First-principles data

When Tl2TeCl4Br2 [I4/mmm, No. 139] is calculated with r2SCAN, the hole effective mass mh* harmonically averaged over directions is 1.804 m_e.
When V2Pd2GeSi [Pmc2_1, No. 26] (in the unit cell of Ta2Pd2GeSi) is calculated with PBEsol, the DOS near EF (about ±0.4 eV) is 0.934 states/eV per atom, the spin polarisation of the electronic states near the Fermi level is 32.75 %, the Hill shear modulus is 43.54 GPa, the Hill-averaged Young's modulus is 117.4 GPa, the highest spin magnetic moment among all atomic sites is 0.883 μ_B and the VRH Poisson's ratio is 0.348.